| Compound | System | Method | Remark | C_Q (e²qQ/h) of ¹⁷O [MHz] | Quadrupolar asymmetry parameter ηQ |
|---|---|---|---|---|---|
| amorphous 1:1:2 indium-gallium-zinc oxide | O atom (bonded to 3 In and 1 Zn; 3.26 Å from the defect) at interstitial H (charge +1; as a hydroxyl; nearest metals In at 2.7 Å, In at 2.8 Å, Zn at 2.9 Å, Zn at 2.9 Å and Ga at 3.1 Å) | DFT-r2SCAN | such values missed their lab check; a learned potential made the glass | 2.74 | 0.44 |